Calculated properties

Ru(cyclo[C(C(CH3)2)CHCHC(CH3)CHCH])(chd) adsorbed on Ru(10-11), chd: 1,3-cyclohexadiene by rev-vdW-DF2 → adsorbate net charge from Bader charge analysis -0.76 e, adsorbate-induced work function change, one adsorbate per 1.59 nm² -1.35 eV, largest harmonic frequency of the adsorbed species 3063 cm⁻¹
CFC(O)O adsorbed on Cu(111) by rev-vdW-DF2 → adsorbate net charge from Bader charge analysis -1.03 e, adsorbate-induced work function change, one adsorbate per 0.9 nm² 1.15 eV, largest harmonic frequency of the adsorbed species 1681 cm⁻¹
H2(ads) on β-Si3N4(0001), surface termination 6.0 OH/nm² + 6.0 NH/nm², coverage 0.67 per nm², intact by r2SCAN+rVV10 (remark: the surface is metastable, as it has a lower form) → Q_Bader(adsorbate), net 0.00 e, vacuum energy level shift on adsorption -0.01 eV
TiCpCl2 adsorbed on N/Ti-terminated TiN(100) by rev-vdW-DF2 → adsorbate net charge from Bader charge analysis -0.31 e, adsorbate-induced work function change, one adsorbate per 1.07 nm² 0.25 eV, largest harmonic frequency of the adsorbed species 3154 cm⁻¹